Calculated properties

Cd2SeTe in Pmn21 by GGA-PBEsol => mass per unit volume 5.758 g cm⁻³, average nearest-neighbor distance 2.678 Å, unit-cell edge length a 4.447 Å, unit-cell parameter b 7.699 Å, c-axis lattice parameter 7.267 Å, mean distance between the cadmium site and the 4 closest atoms 2.727 Å
hexagonal tantalum diboride by GGA-PBEsol => mass per unit volume 12.39 g cm⁻³, average nearest-neighbor distance 1.997 Å, unit-cell edge length a 3.088 Å, c-axis lattice parameter 3.288 Å, mean distance between the tantalum site and the 12 closest atoms 2.425 Å [expt.: density 12.54 g/cm³, a = 3.088 Å (AlB2 type, X-ray diffraction)]